Simulation summary

At the DFT (PBEsol) level, a rock-salt europium monoxide(110) slab (8.8 Å thick) shows an average nearest-neighbor distance of 2.379 Å, a film thickness (nucleus to nucleus) of 7.068 Å and a shortest interatomic distance of 2.287 Å.
At the DFT (PBEsol) level, the (100) surface of Na3LiAgCl3Br2 [Imm2] (7.9 Å film) shows an average nearest-neighbor distance of 2.595 Å, a film thickness (nucleus to nucleus) of 6.301 Å and a shortest interatomic distance of 2.334 Å.
According to DFT (PBEsol), a Cu2Sb-type manganese aluminum germanide(100) slab [P4/nmm] (9.6 Å thick) has an average nearest-neighbor distance of 2.473 Å, a film thickness (nucleus to nucleus) of 7.993 Å and a shortest interatomic distance of 2.430 Å.
At the DFT (PBEsol) level, a B1 vanadium carbide(001) slab (8.2 Å thick) shows an average nearest-neighbor distance of 1.985 Å, a film thickness (nucleus to nucleus) of 6.284 Å and a shortest interatomic distance of 1.912 Å.